First-principles data

C4H12Cu3Mo2N2O10 in P-1, #2
functional: r2SCAN+U+rVV10
electron m* at 3° relative to the a axis: 42 m_0

Cs2NbCl6 in I4/mmm, #139
functional: r2SCAN+rVV10
electron eff. mass (ab plane): 9.1 m_0
electron effective mass along [001]: 5.5 m_0

GaPSe4 in I-4, #82
functional: r2SCAN+rVV10
electron eff. mass (ab plane): 0.78 m_0
electron effective mass along [001]: 0.55 m_0

TbCuS2 in P2_1/c, #14
functional: r²SCAN
effective mass mn* for electrons 21° away from [10−1]: 1.1 m_0
me* perpendicular to that axis: 0.36 m_0

LiPaO3 in Pnma, #62
functional: r²SCAN
electron effective mass along the b axis: 8.2 m_0
electron effective mass along [001]: 8.6 m_0
conduction-band effective mass along a: 14 m_0

K5BrO6 in C2/m, #12
functional: r²SCAN
electron effective mass at 11° from c*: 0.57 m_0
electron effective mass along the b axis: 0.72 m_0
electron m* at 11° relative to the a axis: 0.74 m_0

Ba3CeTiS6 in R-3c, #167
functional: r2SCAN+rVV10
electron eff. mass (ab plane): 3.4 m_0
electron effective mass along [001]: 2.6 m_0

Cs2VCl6 in I4/mmm, #139
functional: r2SCAN+U+rVV10
electron eff. mass (ab plane): 2.5 m_0
electron effective mass along [001]: 6.7 m_0

Mo2SBr2 in Cmcm, #63
functional: r2SCAN+rVV10
electron effective mass along the b axis: 0.93 m_0
electron effective mass along [001]: 0.95 m_0
conduction-band effective mass along a: 34 m_0

MnAu2(CN)8·8H2O in P-1, #2
functional: r2SCAN+rVV10
effective electron mass along a direction 10° from [010]: 1.4 m_0
CB effective mass me* at 13° from the a* direction: 3.9 m_0
electron effective mass at 6° from c*: 23 m_0

Rb2NaAmCl6 in C2/m
functional: r2SCAN+rVV10
electron effective mass at 18° from c*: 14 m_0
electron effective mass along the b axis: 28 m_0

langasite-type Ba3Zn3(TeO6)(PO4)2
functional: r²SCAN
electron eff. mass (ab plane): 0.53 m_0
electron effective mass along [001]: 0.56 m_0

Sr3(BO3)2 in C2/m, #12
functional: r²SCAN
electron effective mass at 8° from c*: 0.47 m_0
electron effective mass along the b axis: 0.67 m_0
electron m* at 8° relative to the a axis: 0.73 m_0

Sr2MnAsO6 in I4/m, #87
functional: r2SCAN+U
electron eff. mass (ab plane): 1.4 m_0
electron effective mass along [001]: 0.45 m_0

TiP4O12 in C2/c, #15
functional: r²SCAN
electron effective mass along [001]: 3.1 m_0
electron effective mass along the b axis: 4.3 m_0

Cu2MnSnTe2Se2 in C2
functional: r2SCAN+rVV10
electron m* at 16° relative to the a axis: 0.088 m_0
electron effective mass along the b axis: 0.15 m_0
electron effective mass at 16° from c*: 0.19 m_0

Rb2Zr(PO4)2 in P-3, #147
functional: r²SCAN
electron eff. mass (ab plane): 2.2 m_0

Ca2AgZnF8 in P-1
functional: r²SCAN
effective mass mn* for electrons 2° away from [1−10]: 6.0 m_0

ZnSnO3 in Pnma, #62
functional: r²SCAN
electron effective mass along the b axis: 0.21 m_0
conduction-band effective mass along a: 0.22 m_0
electron effective mass along [001]: 0.22 m_0

MgHf(SO4)3 in R3c
functional: r²SCAN
electron eff. mass (ab plane): 5.1 m_0
electron effective mass along [001]: 4.2 m_0

C11H14BrKN4O2Pt in C2/m
functional: r2SCAN+rVV10
effective electron mass at 3° to the c direction: 1.3 m_0
CB effective mass me* at 3° from the a* direction: 20 m_0

CsTlSnSe3 in C2/m, #12
functional: r2SCAN+rVV10
electron effective mass along the b axis: 0.68 m_0
effective electron mass at 6° to the c direction: 0.85 m_0
CB effective mass me* at 6° from the a* direction: 2.2 m_0

BaZnOTe in P6_3mc, #186
functional: r2SCAN+rVV10
electron eff. mass (ab plane): 0.17 m_0
electron effective mass along [001]: 0.56 m_0

BaSrHf2O6 in I-42m
functional: r²SCAN
electron eff. mass (ab plane): 0.79 m_0
electron effective mass along [001]: 0.43 m_0

BaSr4Ti5O15 in P4/mmm
functional: r²SCAN
electron eff. mass (ab plane): 0.68 m_0
electron effective mass along [001]: 0.80 m_0

LiSbO2 in P2_1/c, #14
functional: r2SCAN+rVV10
electron m* at 2° relative to the a axis: 0.57 m_0
electron effective mass at 2° from c*: 1.1 m_0
electron effective mass along the b axis: 22 m_0

Rb2PdBr2Cl2 in Cmmm, #65
functional: r2SCAN+rVV10
conduction-band effective mass along a: 0.56 m_0
electron effective mass along the b axis: 0.80 m_0
electron effective mass along [001]: 10 m_0

Ca3Cd2O5 in C2/m
functional: r²SCAN
CB effective mass me* at 17° from the a* direction: 0.31 m_0
effective electron mass at 17° to the c direction: 0.36 m_0
electron effective mass along the b axis: 0.37 m_0

TlY(AsO4)2 in I-4m2, #119
functional: r²SCAN
electron eff. mass (ab plane): 0.35 m_0
electron effective mass along [001]: 0.41 m_0

MnInCrO4 in Imma, #74
functional: r2SCAN+U
electron effective mass along the b axis: 0.35 m_0
electron effective mass along [001]: 0.36 m_0
conduction-band effective mass along a: 0.39 m_0

YbP2N4 in Cc, #9
functional: r²SCAN
CB effective mass me* at 14° from the a* direction: 0.63 m_0
electron effective mass along the b axis: 1.3 m_0
effective electron mass at 14° to the c direction: 1.9 m_0

Al2Se3 in P21/c
functional: r2SCAN+rVV10
conduction-band effective mass along a: 0.36 m_0
electron effective mass along the b axis: 0.57 m_0
electron effective mass along [001]: 1.6 m_0